Computed values

cubic C (Fd-3m), Mn at a substitutional site, charge -1 | r2SCAN | Mn displacement from the ideal lattice site 0.00 angstrom
AlN, point defect Mn<sub>Al</sub>, charge state +2, 2 unpaired electrons | r2SCAN | Mn displacement from the ideal lattice site 0.03 angstrom